Q: What does r²SCAN with semicore states give for an O atom (bonded to 3 In and 1 Zn at 1.95 to 2.43 Å) in amorphous In-Ga-Zn oxide (In:Ga:Zn = 10:1:1) (defect-free, quenched sample 3) (remark: such values missed their lab check; a learned potential made the glass)?
A: The ¹⁷O quadrupole coupling constant (C_Q) is 3.13 MHz.

Q: What does LAK on r²SCAN geometries give for an O atom (bonded to 2 In and 1 Ga; 3.25 Å from the defect) at interstitial H (charge -1; as H on metal; nearest metals Zn at 1.7 Å, In at 1.8 Å, Ga at 2.8 Å, In at 3.2 Å and Zn at 3.2 Å) in amorphous In-Ga-Zn oxide (In:Ga:Zn = 1:3:2) (remark: such values missed their lab check; a learned potential made the glass; the structure isn't a minimum in HSE06; usually not the lowest form at this charge)?
A: The ¹⁷O quadrupole coupling constant (C_Q) is 5.46 MHz.

Task: estimate the scalar-relativistic Hartree-Fock result for the isolated neutral Li–Be diatomic system (head-on approach along the lowest potential curve found, at the stated c.m. energy) (remark: not checked against measurements).
Answer: r_min(E = 1 eV) 1.853 Å, r_min(E = 3 eV) 1.475 Å, r_min(E = 10 eV) 0.938 Å, r_min(E = 30 eV) 0.626 Å, r_min(E = 100 eV) 0.3992 Å and r_min(E = 300 eV) 0.2322 Å

Q: What does r²SCAN+rVV10 give for antipolar o-HfO2 (Pbca) (in-plane cell vectors of the polar phase's (101) plane scaled by -1% biaxial strain, own orientation of lowest energy)?
A: The effective coordination number around Hf is 6.9, the mean bond distance of Hf to its bonded neighbours is 2.129 Å, the effective coordination number around O is 3.5 and the mean bond distance of O to its bonded neighbours is 2.127 Å.

Task: estimate the PBEsol result for the band of the antisymmetric C-H stretch of CH3 bonded to C (2 modes per cell) at the reacting site after the step N-H* + Si(nPr)Cl3 → N-Si(nPr)Cl2* + HCl on β-Si3N4(0001) with surface densities of 6.0 nm⁻² for NH2 and 6.0 nm⁻² for NH (cell area 1.5 nm²) (remark: not checked against measurements; the product may have lower forms).
Answer: surface-normal component of the infrared intensity per cell 16 km/mol

Q: What does LDA + Kubo-Greenwood on PBEsol geometries give for random substitution of aluminum by platinum in trigonal Pt2Al3 in P-3m1 (6.0 defects per 100 lattice sites, i.e. 10% of the Al sublattice, static lattice, directionally averaged) (remark: not checked against measurements; spin-orbit coupling, which is left out, would probably raise it)?
A: The residual resistivity ρ0 is 65.6 micro-ohm cm and the ρ_res/c (c = defect concentration) is 11 μΩ cm per % of sites.

Q: What does transition-state theory on PBEsol with r²SCAN+rVV10's prefactor give for a single Ru adatom on Cu(111) with Zr in a quarter of its top layer (remark: not checked against measurements; the adatom is metastable, as it's lower once it enters or rearranges the surface; the added element's arrangement is assumed; the prefactor is assumed, and may be tenfold off)?
A: The site-exchange rate per path with a top-layer atom, 25 °C is 7.8 s⁻¹, the site-exchange rate per path with a top-layer atom, 100 °C is 1500 s⁻¹, the site-exchange rate per path with a top-layer atom, 250 °C is 640000 s⁻¹ and the site-exchange rate per path with a top-layer atom, 400 °C is 1.8e+07 s⁻¹.

Task: estimate the r2SCAN result for Ge-doped InGaZnO4 (R3m, 25% of Zn sites substituted, 3.1×10²¹ cm⁻³) (crystal with separate Ga and Zn layers, neutral dopants in a periodic supercell, undoped r2SCAN lattice parameters, without SOC) (remark: the same calculation in HSE06 missed its lab check).
Answer: electron optical mass 0.744 mₑ and unscreened plasma energy ħω_p 3.37 eV